Calculated properties

Q: What does r2SCAN+U give for ordered W₀.₅Mo₀.₅O₂ (#65)?
A: The saturation magnetic polarisation Js is 0.66 T.